Calculated properties

Task: estimate the harmonic transition-state theory on rev-vdW-DF2 result for H2* + Cl* → HCl* + H* over Mo(110) at an Cl precoverage of 8.9 per nm² (lateral cell area: 1.12 nm²) (remark: this method missed its lab check on clean surfaces' barriers; the barrier may be too high, as the path starts above the reactants' lowest state; the layer rearranges into a higher form than its reference, and a lower one may exist).
Answer: log10 of the forward rate constant in s⁻¹ (200 °C, per site at unit coverages) -0.3, log10 of the forward rate constant in s⁻¹ (300 °C, per site at unit coverages) 1.3 and log10 of the forward rate constant in s⁻¹ (400 °C, per site at unit coverages) 2.4

Q: What does r2SCAN give for tetragonal (P42/nmc) HfO2 (clamped to the polar phase's (101) plane at -2% biaxial strain, in its own lowest orientation) (remark: the same calculation in r2SCAN+rVV10 missed its lab check)?
A: The mean static permittivity (at fixed strain) is 57.2, the static permittivity normal to the film (at fixed strain, with its fourfold axis at about 45° to the film's normal) is 61.0, the lowest principal static permittivity (at fixed strain) is 16.2, the middle principal static permittivity (at fixed strain) is 62.6 and the highest principal static permittivity (at fixed strain) is 92.8.

Q: What does r2SCAN+rVV10 give for an N atom (in C3H8N; bonded to 2 C, and to Si of the surface) of reacted Zr(NEtMe)4 (split into C9H24N3Zr (on O and Si) and C3H8N (on Si)) on amorphous SiO2 after drying, with 1.4 free OH/nm² and exposed, strained Si centers (coverage 0.69 × 10¹⁴ cm⁻²) (remark: one small patch, and a learned potential made the glass; the surface is metastable, as it has a lower form; other products may be lower)?
A: The bond length N-C is 1.46 Å, the bond length N-Si (to the surface) is 1.70 Å and the height above the adsorbate-free surface's top heavy atom is -0.2 Å.

Task: estimate the PBEsol result for wurtzite Al0.67Sc0.33N with 8.33% Ti on the cation sublattice and 8.33% C on the anion sublattice (zero stress, one Al28Sc16Ti4C4N44 special quasirandom structure (SQS), single-domain) (remark: not checked against measurements).
Answer: elastic constant C11 288 GPa, elastic constant C12 157 GPa, elastic constant C13 135 GPa, elastic constant C33 158 GPa and elastic constant C44 104 GPa

Task: estimate the r2SCAN result for cleavage on the (110) plane of Ru in Fm-3m (cut between atomic planes 1.34 Å apart).
Answer: rigid separation energy (at a rigid opening of 0.15 Å) 0.180 J/m², rigid separation energy (at a rigid opening of 0.3 Å) 0.603 J/m², rigid separation energy (at a rigid opening of 0.45 Å) 1.139 J/m², rigid separation energy (at a rigid opening of 0.55 Å) 1.521 J/m², rigid separation energy (at a rigid opening of 0.6 Å) 1.712 J/m² and rigid separation energy (at a rigid opening of 0.8 Å) 2.457 J/m²

Task: estimate the rev-vdW-DF2 result for the elementary step BH3* + * → BH2* + H* on Ir(111) (remark: this method missed its lab check; the saddle is mainly another motion than the bond's breaking; further bonds break past the saddle).
Answer: activation barrier from the adsorbed reactant 0.01 eV and energy of the transition state relative to the gas-phase reactant -2.77 eV

Q: What does optB88-vdW//r2SCAN+rVV10 give for the reaction C3H7Cl2Si* + H* → C3H8 + Cl2Si* at a full inhibitor layer of trichloro(propyl)silane (bound by Si(nPr)Cl3 + H* → SiC3H7Cl2* + HCl; 2.6 per nm²) on amorphous Si3N4 film surface with NH2 and NH site densities of 4.3 and 4.3 nm⁻², respectively (slab cell with a surface area of 1.16 nm²) (remark: r2SCAN+rVV10 missed its lab check on layers' densities and losses; its edge-sharing tetrahedra may be unusually reactive; one patch of a glass that a learned potential made; the slab has a lower form)?
A: The activation barrier is 3.29 eV, the reaction energy (to the adsorbed products) is 0.58 eV, the reaction energy (to the separated products) is 0.72 eV and the desorption energy of the gaseous product is 0.15 eV.

Q: What does r2SCAN+rVV10 give for the reaction MoCl5 → MoCl4* + Cl* on Cu2O(100) with 5.6 bridging OH per 100 Å² (model for the native oxide on copper) (slab cell with a surface area of 1.43 nm²)?
A: The Bader charge of the reacting Cu atom at the transition state is 0.66 e, the Bader charge of the reacting O atom at the transition state is -1.19 e, the Bader charge of the reacting Mo atom at the transition state is 1.93 e and the Bader charge of the reacting Cl atom at the transition state is -0.72 e.

Q: What does PBEsol on HSE06 geometries give for a complex of silicon substituting for zinc and a zinc vacancy in wurtzite zinc monoxide in P63mc (charge +2, spin 1, about Cs symmetry, nucleus: Zn with 4 O at 1.94 to 2.00 Å, 2.0 Å from the atom with the most spin, mean of 2 alike, the lower in isotropic coupling's size of 2 such)?
A: The quadrupole coupling eQVzz/h of ⁶⁷Zn is 10.6 MHz and the net spin on the atom (in its Voronoi cell) is 0.018 electrons.

Task: estimate the r2SCAN result for an O atom (neighbours Ga at 1.91 Å (which has 3 O), Ga at 1.99 Å (5 O), Zn at 2.04 Å (4 O), Zn at 2.09 Å (4 O); 2.94 Å from the defect) at an O vacancy (charge +1; the missing O was bonded to 2 Ga and 1 Zn; nearest metals Ga at 1.8 Å, Zn at 2.0 Å, Ga at 2.6 Å, Ga at 3.0 Å and Zn at 3.5 Å) in amorphous InGaZnO4 (cooled at 3 K/ps) (remark: a learned potential made the glass; this form is never the stable one in HSE06).
Answer: net s spin on the atom (in its PAW sphere) 0.005 electrons and net p spin on the atom (in its PAW sphere) 0.040 electrons

Q: What does CCSD(T)//ωB97X-D3(BJ) give for the gas-phase dissociative electron attachment e⁻ + RuCpMe → RuMe⁻ + Cp (remark: not checked against measurements; some of this molecule's thresholds have a large triples correction)?
A: The thermochemical threshold energy at 0 K is 3.41 eV.

Q: What does PBE0-D3(BJ)//ωB97X-D3(BJ) give for the gas-phase dissociation HfCl(OMe)2 → HfCl(OMe) + OCH3 (remark: not checked against measurements; the spin-orbit correction may lower a closed shell slightly too much)?
A: The bond dissociation energy at 0 K is 5.07 eV.

Task: estimate the PBEsol + Landauer transport result for the Σ3 (110)/(114)[1-10] asymmetric tilt grain boundary in fluorite NiSi2 (remark: the same calculation in r2SCAN missed its lab check on pure metals' clean boundaries).
Answer: specific resistance 2.72 fΩ m², mean electron reflection probability 60.9 % and Landauer conductance per area 0.2236 ×10¹⁵ S/m²

Task: estimate the rev-vdW-DF2//r2SCAN+rVV10 result for the reaction MoO2(acac)2 → MoO2(acac)* + acac* (MoO2(acac)2 = bis(acetylacetonato)dioxomolybdenum) on a-TiO2 with a surface OH coverage of 4.1 per nm² (slab cell with a surface area of 1.46 nm²) (remark: not checked against measurements; one patch of a glass that a learned potential made).
Answer: reaction energy (from the separated reactants to the adsorbed products) -1.64 eV

Q: What does PBEsol (partly with r2SCAN force constants) + T-matrix and Boltzmann transport give for arsenic substituting for gallium in alpha-gallium mononitride (charge state +2, free-carrier scattering neglected, defect concentration 1 × 10²⁰ cm⁻³, directionally averaged) (remark: the same calculation in r2SCAN missed its lab check on dopants that give free carriers; the defect's scattering is probably a little low)?
A: The lattice thermal conductivity at 200 K is 277 W/(m K), the lattice thermal conductivity at 400 K is 123 W/(m K) and the lattice thermal conductivity at 600 K is 80.4 W/(m K).

Task: estimate the harmonic transition-state theory on RPBE//rev-vdW-DF2 result for the reaction Al(N(CH3)2)2* → Al(N(CH3)2)* + N(CH3)2* on Al/Rh-terminated RhAl(110).
Answer: log10 of the forward rate constant in s⁻¹ (200 °C) 7.7, log10 of the forward rate constant in s⁻¹ (300 °C) 8.8, log10 of the forward rate constant in s⁻¹ (400 °C) 9.6 and log10 of the backward rate constant in s⁻¹ (300 °C, per site at unit coverages) 9.2

Task: estimate the r2SCAN-D4//ωB97X-D3(BJ) result for the reaction BH(OH)2(g) + e⁻ → B(OH)2(g) + H⁻(g) (remark: not checked against measurements).
Answer: thermochemical threshold energy at 0 K 3.61 eV

Task: estimate the PBEsol result for a copper self-interstitial in Cu3Al in Pmmn (in the setting with a < b) (remark: the same calculation in r2SCAN missed its lab check on diffusion in compounds).
Answer: migration barrier (along a) 0.09 eV, activation energy of diffusion, formation plus migration (along a, stoichiometric crystal at 300 °C) 3.32 eV, migration barrier (along b) 0.05 eV, activation energy of diffusion, formation plus migration (along b, stoichiometric crystal at 300 °C) 3.27 eV, migration barrier (along c) 0.20 eV and activation energy of diffusion, formation plus migration (along c, stoichiometric crystal at 300 °C) 3.43 eV

Task: estimate the r2SCAN+rVV10//rev-vdW-DF2 result for C2H4* dissociation to CH2CH* + H* on CH/Rh(111) with 4.0 CH species/nm² (lateral cell area: 1.01 nm²) (remark: the same calculation in rev-vdW-DF2 missed its lab check on clean surfaces' barriers; any barrier to entering the layer is left out; the slab's lower magnetic state isn't used).
Answer: energy of the transition state relative to the gas-phase reactant -0.95 eV

Q: What does r2SCAN-D4//ωB97X-D3(BJ) give for the gas-phase dissociative electron attachment e⁻ + InHMeCl → InHCl + CH3⁻ (remark: not checked against measurements)?
A: The thermochemical threshold energy at 0 K is 2.54 eV.

Q: What does optB88-vdW//r2SCAN+rVV10 give for the reaction [C5H7O2]* + Hf(NMe2)4 → NMe2* + [C5H7O2]Hf(NMe2)3* (Hf(NMe2)4 = tetrakis(dimethylamido)hafnium) at a full inhibitor layer of acetylacetone (enol) (bound by Hacac → C5H7O2* + ½ H2; 2.7 per nm²), less one molecule per cell, on clean copper (111) surface (slab cell with a surface area of 1.48 nm²) (remark: not checked against measurements; a product has no bond to the surface, and might desorb)?
A: The reaction energy (from the separated reactants to the adsorbed products) is -2.02 eV.

Task: estimate the ωB97M-V//ωB97X-D3(BJ) result for gaseous GeO(OH)2 (name: dihydroxooxogermanium).
Answer: O 2p share of the extra electron's orbital in the relaxed anion 42 %, Ge 4s share of the extra electron's orbital in the relaxed anion 24 %, Ge 4p share of the extra electron's orbital in the relaxed anion 22 %, share of the extra electron's orbital in the relaxed anion that lies outside the free atoms' occupied shells 7 % and root-mean-square radius of the extra electron's orbital in the relaxed anion 1.9 Å

Task: estimate the HSE06 result for missing O atom near the interface of amorphous SiO2 with amorphous InGaZnO4, atomistic model 2 (layer: amorphous InGaZnO4, distance from interface 1: 0.5 Å, bonded atoms: 1 In + 1 Si + 1 Zn, Fermi level: VBM of a-InGaZnO4, reference: O2 molecules) (remark: one site in one model; includes a wider rearrangement of the stack; not converged with the cell's size; a lower structure may be missing; not checked against measurements).
Answer: formation energy (charge +2) -0.83 eV

Task: estimate the ωB97M-V//ωB97X-D3(BJ) result for gaseous SnMe(vinyl) (name: methyl(vinyl)tin).
Answer: Sn 5p share of the extra electron's orbital in the relaxed anion 88 %, C 2p share of the extra electron's orbital in the relaxed anion 10 % and root-mean-square radius of the extra electron's orbital in the relaxed anion 2.3 Å

Q: What does rev-vdW-DF2 give for an ordered monolayer of the thiol C11H25NS (R-SH → RS* + ½ H2, R = 11-aminoundecyl) on bare Au(111) (4.58 molecules per nm², 1 per cell) (remark: without the metal adatoms that real thiolates bind; without the herringbone reconstruction)?
A: The number of gauche bonds in the tails is 0 per cell, the mean number of bonds to the surface is 2 per molecule and the mean bond length from the molecule's S to the surface's Au is 2.49 Å.

Task: estimate the ωB97M-V//ωB97X-D3(BJ) result for ScCl2(SH)⁻(g) → ScCl(SH)⁻(g) + Cl(g) (remark: not checked against measurements).
Answer: dissociation energy at 0 K 5.42 eV

Task: estimate the HSE06 at r2SCAN's lattice result for phosphorus substituting for gallium in monoclinic gallium sesquioxide (charge +2, at a 4-fold site of Ga, Cs symmetry, local vibrational mode: the highest of 4) (remark: its lab check passed, but had no case like this).
Answer: harmonic wavenumber 1029 cm-1

Task: estimate the r2SCAN-D4//ωB97X-D3(BJ) result for the reaction CH3CF2(g) → CF2(g) + CH3(g) (parent molecule: 1,1-difluoroethyl radical) (remark: not checked against measurements).
Answer: bond dissociation energy at 0 K 2.71 eV

Task: estimate the PBE0-D3(BJ)//ωB97X-D3(BJ) result for the gas-phase dissociative ionization e⁻ + Pt(CO)2(NH3) → Pt(CO)(NH3) + CO⁺ + 2 e⁻ (remark: not checked against measurements).
Answer: thermochemical threshold energy at 0 K 14.76 eV

Task: estimate the HSE06 result for C on S's site in free-standing monolayer MoSSe (Janus 2H).
Answer: most stable charge with Fermi level in mid gap 0.00 e, highest stable charge 0.00 e and lowest stable charge -1 e

Q: What does r2SCAN molecular dynamics give for the recoil ejection of F from the surface of hydrogen-terminated silicon (100)-(2×1) with singly capped dimer atoms and 1.7 × 10¹⁴ cm⁻² of fluorine in place of hydrogen (outermost F coordinated to 1 Si of the surface, kicked straight out along the normal, lateral cell area 1.18 nm², 0 K) (remark: this method missed its lab check on differences between elements' cohesive energies; from the kinematics of one elastic head-on hit from behind, so not a sputtering threshold)?
A: The minimum He ion energy to give the threshold recoil is 11.6 eV, the minimum Ne ion energy to give the threshold recoil is 6.66 eV, the minimum Ar ion energy to give the threshold recoil is 7.61 eV, the minimum Kr ion energy to give the threshold recoil is 11.0 eV, the minimum Xe ion energy to give the threshold recoil is 15.1 eV and the minimum electron energy to give the threshold recoil is 54.7 keV.

Task: estimate the r2SCAN result for SiGe (F-43m) with Ga on 0.926% of the Ge sites (2.2×10²⁰ cm⁻³) (ordered alloy, periodic array of neutral dopants, at the undoped r2SCAN lattice, no spin-orbit coupling) (remark: not checked against measurements).
Answer: band velocity relative to the undoped band's (corrected for the array's band folding, at the Fermi surface) 0.99, spectral weight kept by the unfolded band (at the Fermi surface) 95 %, share of the band on Ga (at the Fermi surface) 1.7 % and share of the band on the replaced atom before doping (at the Fermi surface) 0.6 %